DFT results

GaFe4Cr (space group Imma) was studied in r²SCAN, where its ħω_p equals 3.36 eV, its vF,rms equals 2.98 ×10⁵ m/s, its resistivity–mean free path product (ρλ) equals 15.7 ×10⁻¹⁶ Ω m², its lowest free-carrier plasma energy equals 3.08 eV, its largest intraband plasma frequency equals 3.73 eV and its ρλ along the most favorable axis equals 12.5 ×10⁻¹⁶ Ω m².

Within r²SCAN, Pd6La2P (space group R-3m) is found to have a ħω_p of 3.52 eV, a vF,rms of 4.00 ×10⁵ m/s, a resistivity–mean free path product (ρλ) of 17.4 ×10⁻¹⁶ Ω m², a lowest free-carrier plasma energy of 3.19 eV, a largest intraband plasma frequency of 4.10 eV and a ρλ along the most favorable axis of 14.3 ×10⁻¹⁶ Ω m².

ScIr2O6 (space group P-31m) was studied in r²SCAN, where its ħω_p equals 1.66 eV, its vF,rms equals 1.60 ×10⁵ m/s, its resistivity–mean free path product (ρλ) equals 29.7 ×10⁻¹⁶ Ω m², its lowest free-carrier plasma energy equals 0.45 eV, its largest intraband plasma frequency equals 2.01 eV and its ρλ along the most favorable axis equals 20.4 ×10⁻¹⁶ Ω m².

ZrPdTe2 (space group P21/c) was studied in r²SCAN+rVV10, where its ħω_p equals 0.59 eV, its vF,rms equals 1.79 ×10⁵ m/s, its resistivity–mean free path product (ρλ) equals 270 ×10⁻¹⁶ Ω m², its lowest free-carrier plasma energy equals 0.57 eV, its largest intraband plasma frequency equals 0.62 eV and its ρλ along the most favorable axis equals 247 ×10⁻¹⁶ Ω m².

Within r²SCAN, Co2MnTi (space group P4/mmm) is found to have a ħω_p of 3.43 eV, a vF,rms of 5.08 ×10⁵ m/s, a resistivity–mean free path product (ρλ) of 21.9 ×10⁻¹⁶ Ω m², a lowest free-carrier plasma energy of 2.93 eV, a largest intraband plasma frequency of 3.65 eV and a ρλ along the most favorable axis of 19.7 ×10⁻¹⁶ Ω m².

AlNb4C2 (space group Cmcm) was studied in r²SCAN, where its ħω_p equals 3.36 eV, its vF,rms equals 3.76 ×10⁵ m/s, its resistivity–mean free path product (ρλ) equals 17.9 ×10⁻¹⁶ Ω m², its lowest free-carrier plasma energy equals 2.54 eV, its largest intraband plasma frequency equals 4.19 eV and its ρλ along the most favorable axis equals 11.4 ×10⁻¹⁶ Ω m².

Within r²SCAN+rVV10, HgCs2OH (space group P21/m) is found to have a ħω_p of 2.52 eV, a vF,rms of 4.14 ×10⁵ m/s, a resistivity–mean free path product (ρλ) of 33.7 ×10⁻¹⁶ Ω m², a lowest free-carrier plasma energy of 0.95 eV, a largest intraband plasma frequency of 3.72 eV and a ρλ along the most favorable axis of 15.8 ×10⁻¹⁶ Ω m².

NbCrGe (space group Pnma) was studied in r²SCAN, where its ħω_p equals 1.50 eV, its vF,rms equals 2.43 ×10⁵ m/s, its resistivity–mean free path product (ρλ) equals 54.8 ×10⁻¹⁶ Ω m², its lowest free-carrier plasma energy equals 1.38 eV, its largest intraband plasma frequency equals 1.66 eV and its ρλ along the most favorable axis equals 46.8 ×10⁻¹⁶ Ω m².